Computed values

| formula | symmetry | case | functional | remark | result |
|---|---|---|---|---|---|
| Cd2RbCsP2 | P-3m1, trigonal | neutral Cd-on-P antisite (Cd_P), supercell size: 24 atoms | r²SCAN+D4 | doubtful: the moment doesn't fit the electron count, so bands are partly filled on this k-mesh | total magnetization of the cell 1.111 Bohr magnetons; largest local magnetic moment (spin contribution) 0.097 Bohr magnetons |
| ScAu3O6 | P-1 | Pb substituting for Au (site 2 of 3), 4.76% Pb | DFT (PBEsol) | - | total magnetization of the cell 1 Bohr magnetons; largest local magnetic moment (spin contribution) 0.129 Bohr magnetons |
| SnSi5N8 | Pm | In substituting for Si (site 5 of 5), 1 in 10 | DFT (PBEsol) | doubtful: the moment doesn't fit the electron count, so bands are partly filled on this k-mesh | total magnetization of the cell 0.617 Bohr magnetons; largest local magnetic moment (spin contribution) 0.159 Bohr magnetons |
| SrH4O2Cl2 | C2/c, monoclinic | Se-for-Cl substitution (Se_Cl), 1/8 substitution | r²SCAN+D3(BJ) | - | total magnetization of the cell 1 Bohr magnetons; largest local magnetic moment (spin contribution) 0.448 Bohr magnetons |
| VAg3S3Se | R3m, rhombohedral | Cd-for-Ag substitution (Cd_Ag), 1/12 substitution | DFT (PBEsol) | - | total magnetization of the cell 1 Bohr magnetons; largest local magnetic moment (spin contribution) 0.504 Bohr magnetons |
| HfMgN2 | R-3m, rhombohedral | Si-for-N substitution (Si_N), 1/14 substitution | DFT (PBEsol) | doubtful | total magnetization of the cell 0.406 Bohr magnetons; largest local magnetic moment (spin contribution) 0.080 Bohr magnetons |
| InAlP2 | P-4m2 | Pb substituting for In, 12.5% Pb | r2SCAN meta-GGA | - | total magnetization of the cell 0.924 Bohr magnetons; largest local magnetic moment (spin contribution) 0.092 Bohr magnetons |
| Mo4SSe2Te5 | P3m1, trigonal | neutral missing Se atom (v_Se) (site 2 of 2), supercell size: 36 atoms | r²SCAN+rVV10 | doubtful | total magnetization of the cell 0.125 Bohr magnetons; largest local magnetic moment (spin contribution) 0.034 Bohr magnetons |
| V2TiSe6 | - | neutral Ti-on-vanadium antisite (Ti_V) in a sheet, supercell size: 27 atoms | MS-B86bl | doubtful | total magnetization of the cell 6.656 Bohr magnetons |
| AlGa7P2As6 | R3m, rhombohedral | Ge-for-Ga substitution (Ge_Ga) (site 6 of 7), 1/21 substitution | SOGGA | doubtful | total magnetization of the cell 0.271 Bohr magnetons; largest local magnetic moment (spin contribution) 0.038 Bohr magnetons |
| wurtzite-derived MgGeN2 | - | Co-for-Ge substitution (Co_Ge), 1/8 substitution | r2SCAN meta-GGA | - | total magnetization of the cell 5 Bohr magnetons; largest local magnetic moment (spin contribution) 2.931 Bohr magnetons |
| NiK2Br5 | I4mm, tetragonal | neutral native K interstitial (K_i), supercell size: 32 atoms | DFT (PBEsol) | doubtful: the moment doesn't fit the electron count, so bands are partly filled on this k-mesh | total magnetization of the cell 3.198 Bohr magnetons; largest local magnetic moment (spin contribution) 0.590 Bohr magnetons |
| two-layer pseudowollastonite (CaSiO3) | C2/c, monoclinic | Au-for-Si substitution (Au_Si) (site 2 of 2), 1/6 substitution | DFT (PBEsol) | - | total magnetization of the cell 1 Bohr magnetons; largest local magnetic moment (spin contribution) 0.307 Bohr magnetons |
| scheelite HfGeO4 | - | As-for-Ge substitution (As_Ge), 25% As substitution | DFT-LDA | - | total magnetization of the cell 1 Bohr magnetons; largest local magnetic moment (spin contribution) 0.285 Bohr magnetons |
| HfZrO4 | I41/amd | neutral Zr vacancy, 24-atom cell | DFT (PBEsol) | doubtful: the moment doesn't fit the electron count, so bands are partly filled on this k-mesh | total magnetization of the cell 2.781 Bohr magnetons; largest local magnetic moment (spin contribution) 0.280 Bohr magnetons |
| BiScCa2O6 | P21/c, monoclinic | Sn-for-Bi substitution (Sn_Bi), 1/4 substitution | DFT-LDA | - | total magnetization of the cell 0.999 Bohr magnetons; largest local magnetic moment (spin contribution) 0.150 Bohr magnetons |